Simulation summary

At the r²SCAN+rVV10 with PBEsol's Born charges and ε∞ level, SrZrO3 perovskite with 2 Sc on Zr sites and 1 oxygen vacancy per 8 f.u. (minimum-energy configuration among those sampled, fully optimized, Pm symmetry, a ≤ b ≤ c in pseudocubic notation, monodomain, clamped-cell response at 0 K) (remark: not checked against measurements) shows an effective dielectric constant along the a axis over a ±1 MV/cm field range of 31.7, an induced polarization along the a axis at E = 1 MV/cm of 2.72 μC cm⁻² and an energy storage density at 1 MV/cm along the a axis of 1.35 J/cm³.